Compound	Symmetry	System	Theory	Remark	Result
gaseous NbOF3	-	name: trifluorooxoniobium	ωB97X-D3(BJ)	-	ZPE 0.269 eV; lowest vibrational frequency in the harmonic approximation 172 cm-1; highest normal-mode frequency (harmonic) 1093 cm-1
substrate-free brookite-type TiO<sub>2</sub> film ((100) orientation, 6 cation layers)	-	indexed on a 9.2 × 5.4 × 5.1 Å cell, with 1 × (O replaced by NH) on each face per 28 Å² cell	r2SCAN+rVV10	not checked against measurements; sensitive to the arrangement of H; the k-mesh can miss a band edge	energy from the valence band maximum to the vacuum level (average of both surfaces) 6.47 eV; mean of the top- and bottom-surface EAs 4.33 eV; computed energy gap (counting any surface states) 2.15 eV
Si	-	Fe interstitial adjacent to the H interstitial, net spin 3 μB at charge +2 and 2 μB at charge +1, in a metastable form at charge +2	DD-r2SCAN	one charge would lose its carrier to a band; such values missed their lab check	structural relaxation energy of the q = +2 state from the atomic positions of the q = +1 state 0.15 eV; Huang–Rhys factor on the q = +2 potential energy surface, starting from the q = +1 structure 7.3; energy of the effective phonon mode at charge +2, 1D configuration coordinate for the +2/+1 transition 20 meV; structural relaxation energy of the q = +1 state from the atomic positions of the q = +2 state 0.17 eV; Huang–Rhys factor on the q = +1 potential energy surface, starting from the q = +2 structure 7.0; energy of the effective phonon mode at charge +1, 1D configuration coordinate for the +2/+1 transition 25 meV
a bilayer of MoSSe (Se-Mo-S from the bottom) on MoSe2 in AbA AcA stacking	-	sites lettered from the bottom, anions in capitals, strained to a common lattice	optB86b-vdW	not checked against measurements	potential step (top vacuum minus bottom vacuum) -740.0 mV
the gas-phase reaction Ge(OMe)4 + H2O → Ge(OH)(OMe)3 + MeOH	-	-	ωB97M(2)//PBE0-D3(BJ)	not checked against measurements; the barrier from the reactants' complex may be much higher	apparent enthalpy barrier of the single step at 298 K, relative to infinitely separated reactants 54.5 kJ mol⁻¹
AlRu	Pm-3m	under a constant hydrostatic tension of 2 GPa, in shear on (110) along [001], other stresses relaxed, stress and strain counted from the hydrostatic state	r²SCAN	run without spin, though a magnetic state lies lower at the highest stress	interatomic distance of the most elongated Ru-Al neighbor pair at 17.5% applied shear strain 2.873 angstrom
oxygen vacancy near the interface of a HfO<sub>2</sub>/SiO<sub>2</sub> bilayer on (001)-oriented Si<sub>0.75</sub>Ge<sub>0.25</sub> strained to the lattice parameter of Si	-	2.6 Å into the amorphous SiO2 from interface 1, the upper (001) face of Si0.75Ge0.25 against SiO2, total charge 0, reaction: among the atoms of Si-Si + H2, a step that breaks H-H and forms Hf-O, Si-H and Si-H	r²SCAN	one path at one site in one model; the reactants have a lower arrangement; not checked against measurements	relative energy of the initial state (zero: separated neutral site and H<sub>2</sub> gas molecule) 0.23 eV
reaction AlH2(Cp)* → AlH(Cp)* + H* on Al-terminated Al3Ta(110)	-	-	harmonic transition-state theory on optB88-vdW//rev-vdW-DF2	the same calculation in rev-vdW-DF2 missed its lab check on barriers	log₁₀ of the forward rate constant k<sub>f</sub> (s⁻¹) at 200 °C 5.7; log₁₀ of the forward rate constant k<sub>f</sub> (s⁻¹) at 300 °C 7.1; log₁₀ of the forward rate constant k<sub>f</sub> (s⁻¹) at 400 °C 8.2; log10 of the reaction probability per gas-surface collision at 300 °C 0.0
first TS on the Ge–O cleavage pathway for F⁻ attack on the GeO<sub>2</sub> model cluster GeCl<sub>2</sub>(OH)-OGeH<sub>3</sub> in aqueous solution	-	3 further explicit waters, etchant at 1 mol/L, associative path; at this point: Ge-F forms	B3LYP-D4/C-PCM	-	r(Ge–O_leaving) 1.753 angstrom; modulus of the imaginary frequency ω<sub>i</sub> 103 cm-1; germanium–fluorine separation along the forming bond 2.629 angstrom; angle between the incoming and leaving groups at the reaction center 80 °
the aqueous reaction H3PO4 + Sb(OH)2(OSb(OH)2) → P(O)(OH)2(OSb(OH)2) + Sb(OH)3	-	undissociated molecules at 1 mol/L in pure water, no explicit solvent	DLPNO-CCSD(T)/CBS//B3LYP-D4 plus ωB97M-V/SMD solvation	checked against only a few measurements	reaction Gibbs energy Δ<sub>r</sub>G at 25 °C -24.5 kJ mol⁻¹
β-Si<sub>3</sub>N<sub>4</sub>	P6<sub>3</sub>/m	C substituting for N, on the 2c site with 3 Si neighbours at a mean 1.73 Å	r²SCAN	-	nearest-neighbour distance d<sub>NN</sub> of C (neighbour: N), charge +1 1.67 angstrom; displacement of C from the lattice site in charge state +1 0.62 angstrom
two-Si-backed N dangling-bond trap near Si<sub>3</sub>N<sub>4</sub> on polar-face Al<sub>0.25</sub>Ga<sub>0.75</sub>N	-	3.4 Å into the amorphous Si3N4 from interface 2, the N face, (000-1), of Al0.25Ga0.75N against Si3N4	TASK	one site in one model; the same calculation in HSE06 missed its lab check	defect transition level (0/-1) above E<sub>V</sub> of Al<sub>0.25</sub>Ga<sub>0.75</sub>N 1.62 eV